DFT results

transition-state theory on r²SCAN+rVV10 predicts that one Xe atom in low-density amorphous SiO2 (at one cell's bottleneck, in a ring of 9 Si and 9 O atoms, centred 2.56 Å from the nearest atom of the undisturbed glass, closest contact Xe to O 2.98 Å) (remark: not checked against measurements; the glass is a bond-switching model; uncertain by an order of magnitude or more; a real film may be far more permeable) has a log10 of the permeability in mol/(m s Pa) (that cell's, dilute gas, 200 °C) of -18.9, a log10 of the permeability in mol/(m s Pa) (that cell's, dilute gas, 400 °C) of -17.5 and a log10 of the permeability in mol/(m s Pa) (that cell's, dilute gas, 900 °C) of -16.0.